Q: What does rVV10 give for ReMo3O12 (space group Pm, No. 6)?
A: The mass density is 5.440 g/cm3, the average nearest-neighbour interatomic distance is 1.803 Å, the lattice constant a is 3.806 Å, the b lattice parameter is 3.766 Å, the c is 14.19 Å and the conventional unit-cell parameter β is 90.65 deg.